formula & symmetry & case & measured & method & remark & electron band mass [m₀] \\
\hline
orthorhombic PbHg4SeTe4 & Imm2, No. 44 & using the CdHg4SeTe4 cell parameters & - & PBEsol & doubtful & 0.17 \\
monoclinic C8H8N2O2 & C2/c, No. 15 & under 1.5 GPa pressure & - & rVV10 & - & 1.75 \\
tetragonal ZnAt2 & I-42d, No. 122 & - & - & r²SCAN+rVV10 & - & 0.23 \\
monoclinic selenium dioxide & Cc, No. 9 & - & - & r²SCAN+D3(BJ) & doubtful & 1.51 \\
M-niobium pentoxide & I4/mmm, No. 139 & -1% axial strain in the [110] direction & Nb2O5 (α): electron mass = 4 m_e (oxygen-deficient, n-type, Seebeck effect) & r2SCAN & - & 0.53 \\
rhombohedral SrMg2Sb2O8 & R-3, No. 148 & - & - & mBJ & - & 0.54 \\
monoclinic Ba2Bi2O5 & P21/c, No. 14 & under 4.5 GPa pressure & - & N12 & - & 0.59 \\
rhombohedral Rb3K2AgSb2 & R-3m, No. 166 & - & - & HSE06 & - & 0.18 \\
rhombohedral PbGe6Se3Te4 & R3m, No. 160 & - & - & optB88-vdW & - & 0.35 \\
SrCa5Se6 & C2/m & - & - & MGGAC & doubtful & 0.41 \\
rhombohedral Mg2Zn5S7 & R3m, No. 160 & - & - & r²SCAN+rVV10 & - & 0.22 \\
Lu2S3 & R-3m & +1% biaxial strain in the (0001) plane & - & rev-vdW-DF2 & - & 0.55 \\
orthorhombic C4H12Si & Pnma, No. 62 & under 2 GPa pressure & - & r²SCAN+D3(BJ) & - & 0.58 \\
monoclinic hexaiodobenzene & P21/c, No. 14 & - & - & rVV10 & - & 0.59 \\
trigonal SrTeWO6 & P3, No. 143 & - & - & MS2 & - & 1.90 \\
CaF2 & Fm-3m & +3% biaxial strain in the (110) plane & - & PBEsol & - & 0.55 \\